Simulation summary

| crystal | symmetry | theory | result |
|---|---|---|---|
| Al1 Mo8 V2 | C2/m | r²SCAN | lightness (L*) 82; CIE a* 1; b* coordinate in CIELAB colour space 2; chroma in the CIE L*a*b* colour space 2 |
| Mo1 Pd2 Ti3 | Cmmm | r²SCAN | reflectivity for light of wavelength 450 nm 57 %; reflectivity for light of wavelength 550 nm 60 %; reflectivity for light of wavelength 633 nm 56 %; reflectivity for light of wavelength 650 nm 56 % |
| C$_{4}$H$_{14}$F$_{6}$N$_{8}$S$_{2}$Si | P$\bar{1}$ | r2SCAN+rVV10 | electron effective mass at 6° from the c axis 1.2 mₑ; electron m* at 8° relative to [1$\bar{1}$0] 3.5 mₑ; electron m* at 8° relative to [110] 49 mₑ |
| Sc1 Tc2 U1 | P4/mmm | r²SCAN | unscreened plasma frequency 4.78 eV; rms Fermi velocity ⟨v_F²⟩^(1/2) 4.36 ×10⁵ m/s; bulk resistivity × electron mean free path 10.5 ×10⁻¹⁶ Ω m²; lowest Drude plasma frequency 4.72 eV; ω$_{p}$,max 4.89 eV; ρλ along the most favorable axis 9.97 ×10⁻¹⁶ Ω m² |
| Ta2NbIr3 | Imma | r²SCAN | volume-normalized absorption cross section of a small nanosphere in water (400–700 nm) 8.9 μm²/μm³; volume-normalized absorption cross section of a small nanosphere in water (700–1350 nm) 4.3 μm²/μm³ |
| Y6SbP2Te3 | C2/m | r2SCAN+rVV10 | wavelength of the dip in reflectivity 740 nm; reflectance R(λ$_{dip}$) 22 % |
| Nd1 Os4 Sb12 | Im$\bar{3}$ | r²SCAN | mean atomic volume 24 Å³/atom |
| C$_{28}$H$_{22}$N$_{2}$O$_{18}$Sm$_{2}$ | P$\bar{1}$ | r2SCAN+rVV10 | heat of formation -0.8 eV per atom |